First-principles data

- β-Si3N4, Tc atom occupying a Si lattice site (TcSi), charge -1, atom: N with 2 Si at 1.68 to 1.69 Å and 1 Tc at 1.88 Å, 1.9 Å from the defect: HSE06 ΔSCF on r2SCAN geometries (remark: such values missed their lab check) core-level N 1s binding-energy shift (relative to the same site in the perfect crystal) -1.09 eV, core-level N 1s binding-energy shift (relative to the mean over N's sites in the perfect crystal) -1.39 eV
- α-SiO2(0001) (quartz) with 9.7 geminal Si–OH groups per nm², N atom (in C8H26N4Sn; bonded to H, 2 C and Sn) of reacted Sn(NMe2)4 (turned into C8H26N4Sn (with H2 from the slab, on O)), areal coverage of 0.70 per square nanometer: HSE06 ΔSCF on r2SCAN+rVV10 geometries (remark: not checked against measurements; other products may be lower) core-level N 1s binding-energy shift (relative to N bonded to 2 C and Sn in gaseous Sn(NMe2)4) 2.91 eV